{"formula": "hexagonal tricopper nitride (Cu3N)", "sg": "P6_322, hexagonal", "xc": "LDA", "energy of formation [eV per atom]": 0.28, "observed": "Cu3N (Pm-3m): formation enthalpy 17.78 kcal/mol (298 K)"}
{"formula": "tetragonal Sr4GeS5", "sg": "I4, tetragonal", "xc": "TM", "remark": "doubtful: the cell isn't fully relaxed", "energy of formation [eV per atom]": -1.85}